DFT results

Formula, Symmetry, Case, Theory, Remark, Result, observed
GaSb, P4/mmm, -, DFT-r2SCAN, -, mass per unit volume 6.284 g/cm^3; ⟨dNN⟩ 2.696 angstrom; lattice constant a 2.981 angstrom; unit cell dimension c 11.38 angstrom; average distance from the Ga site to its 6 nearest neighbors 2.886 angstrom, "GaSb (F-43m): density = 5.6137 g/cm³ (single crystal, 298 K)"
NiO, Fm-3m, -2.4% biaxial strain in the (001) plane, DFT-PBE, doubtful, mass per unit volume 6.956 g/cm^3; ⟨dNN⟩ 2.052 angstrom; shortest Ni nearest-neighbour distance 2.052 angstrom; maximum distance from Ni to its first-shell neighbors 2.117 angstrom; strain perpendicular to the (001) plane 0.738 %, unstrained NiO (Fm-3m): density = 6.8 g/cm³ (theoretical density)
Na4GeO3, Cc, -, DFT-r2SCAN, -, mass per unit volume 2.930 g/cm^3; ⟨dNN⟩ 2.066 angstrom; lattice constant a 5.617 angstrom; lattice constant b 16.03 angstrom; unit cell dimension c 5.713 angstrom; angle between the a and c axes of the conventional cell 110.5 degrees, -
L12 LaPd3, Pm-3m, -2% (001) biaxial strain, DFT-PBEsol, -, mass per unit volume 10.86 g/cm^3; ⟨dNN⟩ 2.876 angstrom; shortest La nearest-neighbour distance 2.876 angstrom; maximum distance from La to its first-shell neighbors 2.936 angstrom; strain perpendicular to the (001) plane 2.060 %, -
MoNiGe4, R-3m, -, DFT-r2SCAN, -, mass per unit volume 7.518 g/cm^3; ⟨dNN⟩ 2.470 angstrom; lattice constant a 3.877 angstrom; unit cell dimension c 22.66 angstrom; average distance from the Mo site to its 8 nearest neighbors 2.654 angstrom, -
AgPt2Zn, P4/mmm, -, DFT-PBEsol, doubtful, mass per unit volume 15.75 g/cm^3, -
Co2PdSi6, Immm, -, DFT-PBEsol, -, mass per unit volume 5.384 g/cm^3; ⟨dNN⟩ 2.322 angstrom; lattice constant a 3.796 angstrom; lattice constant b 5.615 angstrom; unit cell dimension c 11.37 angstrom; average distance from the Pd site to its 8 nearest neighbors 2.463 angstrom, -
TaC, P63mc, -, DFT-PBEsol, -, mass per unit volume 11.64 g/cm^3; ⟨dNN⟩ 2.071 angstrom; lattice constant a 3.410 angstrom; unit cell dimension c 16.39 angstrom; average distance from the Ta site to its 4 nearest neighbors 2.076 angstrom, "TaC (NaCl type, Fm-3m): density = 14.5 g/cm³ (X-ray density)"